{"compound": "hexagonal CaRu2Zn3", "space_group": "P6/mmm, no. 191", "method": "DFT-r2SCAN", "ρλ along the worst axis [×10⁻¹⁶ Ω m²]": 37.1}
{"compound": "tetragonal Sr2Au5Ge", "space_group": "I4mm, no. 107", "method": "DFT-r2SCAN", "ρλ along the worst axis [×10⁻¹⁶ Ω m²]": 50.9}
{"compound": "tetragonal Ag5Zn4Sn", "space_group": "P4/mmm, no. 123", "method": "DFT-r2SCAN", "ρλ along the worst axis [×10⁻¹⁶ Ω m²]": 13.7}
{"compound": "tetragonal Nb2Cr", "space_group": "I4/mmm, no. 139", "method": "DFT-r2SCAN", "ρλ along the worst axis [×10⁻¹⁶ Ω m²]": 10.6, "degree of transport spin polarisation [%]": -5}
{"compound": "orthorhombic TaFeIrPt", "space_group": "Pmmm, no. 47", "method": "DFT-r2SCAN", "ρλ along the worst axis [×10⁻¹⁶ Ω m²]": 18.1, "degree of transport spin polarisation [%]": -44}
{"compound": "rhombohedral LaYPd4Sn2", "space_group": "R-3m, no. 166", "method": "DFT-r2SCAN", "ρλ along the worst axis [×10⁻¹⁶ Ω m²]": 17.1}
{"compound": "orthorhombic Mg3Pd2As2", "space_group": "Pbcm, no. 57", "method": "DFT-r2SCAN", "ρλ along the worst axis [×10⁻¹⁶ Ω m²]": 76.9}
{"compound": "tetragonal MoMn2Pt9", "space_group": "P4/mmm, no. 123", "method": "DFT-r2SCAN", "ρλ along the worst axis [×10⁻¹⁶ Ω m²]": 25.0, "degree of transport spin polarisation [%]": 11}
{"compound": "hexagonal Y3PdIn3Ge2", "space_group": "P-62m, no. 189", "method": "DFT-r2SCAN", "ρλ along the worst axis [×10⁻¹⁶ Ω m²]": 25.8}
{"compound": "MnRh3", "space_group": "Cmmm", "method": "DFT-r2SCAN", "ρλ along the worst axis [×10⁻¹⁶ Ω m²]": 8.87}
{"compound": "orthorhombic NbNiB2", "space_group": "Pnma, no. 62", "method": "DFT-r2SCAN", "ρλ along the worst axis [×10⁻¹⁶ Ω m²]": 48.2}
{"compound": "MoFeSi", "space_group": "Pnma", "method": "DFT-r2SCAN", "ρλ along the worst axis [×10⁻¹⁶ Ω m²]": 61.2}